HSE06+D3 gives C8H26Al2N4 (P-1) (at 4.5 GPa) a calculated minimum direct band gap of 5.322 eV. DFT-PBEsol predicts that orthorhombic Ti4MoGeSi2 (Imm2, no. 44) (biaxially strained by +2.4% in the (001) plane) has an average DOS within approximately ±0.2 eV of the Fermi level of 0.628 states/eV per atom, an E_strain of 8.759 meV/atom and a ⟨σ_∥⟩ (tension positive) of 3.861 GPa. DFT-r2SCAN gives W2VMoS8 (Imm2) (remark: doubtful: it includes the strain energy of another functional's geometry) a formation energy from the elements of -0.93 eV/atom. DFT-HSE06 predicts that K2CdGeTe4 (I-42m) has a volume of 34.4 Å³/atom. OFR2 predicts that tetragonal neptunium gold silicide (NpAu2Si2) (I4/mmm, no. 139) has a magnetization M of 0.78 Bohr magnetons per atom. DFT-r2SCAN predicts that orthorhombic hafnium iridium vanadium oxide (HfIr2VO8) (C222, no. 21) (remark: doubtful: a missing or small moment may come from starting with too little spin, or none) has a calculated VBM–CBM gap of 0.00 eV. PET-OMAD-S+D3(BJ) (machine-learned potential) predicts that LiAlC4N4 (P-43m) has a formation energy from the elements of 0.10 eV/atom. PBEsol+SOC gives monoclinic C4H8CuN2O4 (P21/c, no. 14) a largest atomic spin magnetic moment of 0.570 μ_B and a largest absolute orbital contribution to an atom's magnetic moment of 0.052 μ_B. DFT (LDA) predicts that tetragonal NbPO5 (P4/nmm, no. 129) (remark: doubtful: it includes the strain energy of another functional's geometry) has a formation energy from the elements of -2.79 eV/atom. HSE06+D3 predicts that rhombohedral titanium tin platinum sulfide (TiSnPtS6) (R3, no. 146) (+2% (0001) biaxial strain, out-of-plane dimension fixed) has a calculated minimum direct band gap of 1.712 eV, a directionally averaged hole effective mass (harmonic mean) of 1.006 m₀, an E_strain of 7.555 meV/atom and a ⟨σ_∥⟩ (tension positive) of 3.048 GPa. HISS gives orthorhombic intermetallic Pt3Ni2Al (Cmmm, no. 65) a calculated VBM–CBM gap of 0.00 eV. AM05 gives cubic rubidium nickel hydride (Rb3NiH6) (Fm-3m, no. 225) an average DOS within approximately ±0.2 eV of the Fermi level of 0.303 states/eV per atom, an isotropic shear modulus μ (Hill approximation) of 11.37 GPa, a VRH Young's modulus of 28.65 GPa, a C11 of 34.67 GPa, a C12 of 12.43 GPa and a C44 of 11.55 GPa. DFT (LDA) predicts that SrAu2Zn2 (P4/nmm) (remark: doubtful: it relaxed to a cell whose proportions differ from the given one's by over 8%) has an average DOS within approximately ±0.2 eV of the Fermi level of 0.486 states/eV per atom. DFT-r2SCAN predicts that monoclinic intermetallic Fe3Co6Ni2Pd4 (Cm, no. 8) (Cm atomic arrangement with 33% mixed pairs) has an average DOS within approximately ±0.4 eV of the Fermi level of 0.995 states/eV per atom, a spin polarisation near the Fermi level of -72.38 % and a largest atomic spin magnetic moment of 2.916 μ_B. rigid-ion Morse (force field) gives ZrTiO4 (I-4m2) a volume of 12.9 Å³/atom. DFT-PBEsol gives CoIn2 (Fm-3m) a C44 of 36.02 GPa, a polycrystalline Poisson's ratio ν (Hill average) of 0.322, a speed of sound (longitudinal, polycrystalline) of 4.257 km s⁻¹, a transverse acoustic velocity v_T in polycrystalline form of 2.183 km s⁻¹ and an elastic Debye temperature θ_D of 272.8 K.